r²SCAN gives the (0 1 0) surface plane of orthorhombic Ir₃Zn [No. 44] an adsorption energy of H by r2SCAN of -0.755 eV. HSE06 gives orthorhombic TmFeO₃ (remark: 4f levels left out) a calculated band gap of 3.67 eV. HSE06 predicts that trigonal Zn₄MnS₅ [No. 156] has a calculated least direct gap of 3.12 eV. r²SCAN predicts that the (1 0 3) surface plane of tetragonal ordered CoGa₀.₅Al₀.₅ [No. 123] has a surface energy of 2.22 J/m².